Computed values

Q: What does r²SCAN give for Nb3VRu4 (space group #123)?
A: The absorption cross section per unit volume of a small sphere in water from 400 to 700 nm is 7.5 μm²/μm³ and the absorption cross section per unit volume of a small sphere in water from 700 to 1350 nm is 3.9 μm²/μm³.

Task: estimate the r2SCAN+rVV10 result for BaCaMnSe3 (space group #63).
Answer: Vzz(Ba) -2.57 ×10²¹ V/m², ηQ(Ba) 0.16, magnitude of e²qQ/h at the Ba site 14.7 MHz, highest NQR transition frequency for Ba 7.36 MHz, Vzz(Ca) 0.38 ×10²¹ V/m² and ηQ(Ca) 0.20

Task: estimate the r2SCAN+rVV10 result for Na2Mn2TiTe6 (space group C2/m).
Answer: calculated energy band gap 0.00 eV

Task: estimate the r2SCAN+rVV10 result for ZnIn2Bi (space group P4/mmm).
Answer: bare conduction-electron plasma energy Ep 8.80 eV, lowest unscreened intraband plasma energy over electric-field directions 7.38 eV, lowest-energy plasmon 11.46 eV, localized surface plasmon resonance quality factor −ε1/ε2 at 633 nm 1.9, solar absorptance at zero transmittance 14 % and visible light transmittance of a 10 nm film 12 %